DFT results

compound, case, functional, partial charge of the reacting Ti atom at the transition state from Bader analysis [e], partial charge of the reacting N atom at the transition state from Bader analysis [e]
bare TiN(100) surface, "reaction H2 → H* + H* (with one H going to the surface's N), 1.16 nm² surface unit cell", r2SCAN+rVV10, 1.86, -1.73